{"formula": "HfO6PtSr2", "sg": "No. 12", "case": "at 10 GPa", "xc": "PBEsol", "remark": "doubtful", "conduction-band effective mass [mₑ]": 0.48}
{"formula": "Al5As4Sb", "sg": "No. 82", "xc": "vdW-DF2", "reciprocal of the direction-averaged inverse hole effective mass [mₑ]": 0.170, "Voigt–Reuss–Hill shear modulus [GPa]": 36.41, "Young's modulus (Voigt–Reuss–Hill average) [GPa]": 88.94, "second-order elastic constant C11 [GPa]": 94.74, "second-order elastic constant C12 [GPa]": 28.68}
{"formula": "B3LiS5", "sg": "No. 1", "xc": "BLYP+D3(BJ)", "remark": "doubtful: it includes the strain energy of another functional's geometry", "formation energy per atom [eV atom⁻¹]": -0.81}
{"formula": "Bi2MnO6", "sg": "No. 162", "xc": "r2SCAN", "density [g/cc]": 8.376, "a-axis length [Å]": 5.477, "cell parameter along the c axis [Å]": 4.342}